Formula & Symmetry & Theory & Result \\
\hline
MgO$_{8}$Ti$_{4}$ & F$\bar{4}$3m, no. 216 & DFT (r2SCAN) & E$_{p}$,mid/E$_{p}$,max of the three principal plasma energies 1; flat-surface solar absorptance 76 %; visible light transmittance of a film 10 nm thick 97 %; −ε$_{1}$/ε$_{2}$ at 633 nm 0.00; R at 633 nm 3 %; mean interband contribution to Im ε between 800 and 2500 nm 10.4 \\
HgMn$_{2}$Te$_{4}$ & Fd$\bar{3}$m, no. 227 & DFT (r2SCAN) & E$_{p}$,mid/E$_{p}$,max of the three principal plasma energies 1; flat-surface solar absorptance 58 %; visible light transmittance of a film 10 nm thick 41 %; −ε$_{1}$/ε$_{2}$ at 532 nm 0.00; R at 532 nm 38 %; absolute reflectance anisotropy between polarizations at 532 nm 0 points \\
OsPa$_{2}$ & I4/mcm, no. 140 & r2SCAN+rVV10 & E$_{p}$,mid/E$_{p}$,max of the three principal plasma energies 0.90; flat-surface solar absorptance 31 %; −ε$_{1}$/ε$_{2}$ at 800 nm 0.55; R at 800 nm 72 %; absolute reflectance anisotropy between polarizations at 800 nm 8 points \\
barium monogermanide (BaGe) & Cmcm, no. 63 & DFT (r2SCAN) & E$_{p}$,mid/E$_{p}$,max of the three principal plasma energies 0.69; flat-surface solar absorptance 60 %; visible light transmittance of a film 10 nm thick 32.7 %; −ε$_{1}$/ε$_{2}$ at 555 nm 0.00; R at 555 nm 40 %; absolute reflectance anisotropy between polarizations at 555 nm 18 points \\
Cu$_{3}$Si$_{2}$Zr & C2/m, no. 12 & r2SCAN+rVV10 & E$_{p}$,mid/E$_{p}$,max of the three principal plasma energies 0.94; flat-surface solar absorptance 45 %; visible light transmittance of a film 10 nm thick 23 %; −ε$_{1}$/ε$_{2}$ at 633 nm 0.00; R at 633 nm 49 %; absolute reflectance anisotropy between polarizations at 633 nm 3 points \\
La3Mg4Si4 & Immm & DFT (r2SCAN) & E$_{p}$,mid/E$_{p}$,max of the three principal plasma energies 0.95; flat-surface solar absorptance 52 %; visible light transmittance of a film 10 nm thick 26 %; −ε$_{1}$/ε$_{2}$ at 633 nm 0.00; R at 633 nm 43 %; absolute reflectance anisotropy between polarizations at 633 nm 5 points \\
Hf$_{3}$InN & Pm$\bar{3}$m, no. 221 & DFT (r2SCAN) & E$_{p}$,mid/E$_{p}$,max of the three principal plasma energies 1; flat-surface solar absorptance 47 %; visible light transmittance of a film 200 nm thick 0.00 %; −ε$_{1}$/ε$_{2}$ at 555 nm 0.00; R at 555 nm 41 %; absolute reflectance anisotropy between polarizations at 555 nm 0 points \\
Mg2Pd5Sn & Pbam & DFT (r2SCAN) & E$_{p}$,mid/E$_{p}$,max of the three principal plasma energies 0.98; flat-surface solar absorptance 35 %; visible light transmittance of a film 10 nm thick 25 %; −ε$_{1}$/ε$_{2}$ at 633 nm 0.62; R at 633 nm 67 %; absolute reflectance anisotropy between polarizations at 633 nm 6 points \\
BaLa$_{3}$Te$_{4}$ & Cmmm, no. 65 & r2SCAN+rVV10 & E$_{p}$,mid/E$_{p}$,max of the three principal plasma energies 0.98; flat-surface solar absorptance 59 %; −ε$_{1}$/ε$_{2}$ at 300 nm 0.00 \\
LiMgIn & P63/mmc & DFT (r2SCAN) & E$_{p}$,mid/E$_{p}$,max of the three principal plasma energies 0.90; flat-surface solar absorptance 22 %; visible light transmittance of a film 10 nm thick 25 %; −ε$_{1}$/ε$_{2}$ at 633 nm 1.08; R at 633 nm 75 %; absolute reflectance anisotropy between polarizations at 633 nm 0 points \\
MgZr2N & R-3m & DFT (r2SCAN) & E$_{p}$,mid/E$_{p}$,max of the three principal plasma energies 1; flat-surface solar absorptance 46 %; visible light transmittance of a film 10 nm thick 25 %; −ε$_{1}$/ε$_{2}$ at 633 nm 0.00; R at 633 nm 56 %; absolute reflectance anisotropy between polarizations at 633 nm 2 points \\
Ta2B & I4/mcm & DFT (r2SCAN) & E$_{p}$,mid/E$_{p}$,max of the three principal plasma energies 0.61; flat-surface solar absorptance 44 %; visible light transmittance of a film 10 nm thick 20.6 %; −ε$_{1}$/ε$_{2}$ at 555 nm 0.00; R at 555 nm 50 %; absolute reflectance anisotropy between polarizations at 555 nm 9 points \\